Simulation summary

| Crystal | System | Theory | Remark | E_mix (reference: CrCl3 and TiCl3 sheets of the same type) [meV per atom] |
|---|---|---|---|---|
| TiCrCl6 | sheet | DFT-PBEsol | doubtful: the cell and its end members may not have kept one structure | 17.34 |